[HSE] c-In2O3, Ir incorporated on the In sublattice (IrIn), charge +3, spin 3/2, on the In site with 6 O at a mean 2.18 Å, about S6 symmetry, nucleus: In with 6 O at 2.11 to 2.27 Å, 3.88 Å from the atom with the most spin, mean of 6 alike (remark: the isotropic part lacks core polarization): smallest-magnitude principal value of the ¹¹⁵In hyperfine tensor = -6.17 MHz, principal ¹¹⁵In hyperfine coupling constant of intermediate magnitude = -7.77 MHz, ¹¹⁵In hyperfine A-tensor eigenvalue with the largest absolute value = -7.94 MHz